Compound, Symmetry, Functional, Remark, "E_mix (ref. CdAs2 and MgAs2, both I4122) [meV per atom]"
orthorhombic ordered Mg0.75Cd0.25As2, C222, B1WC, doubtful: it includes the strain energy of another functional's geometry, -1.150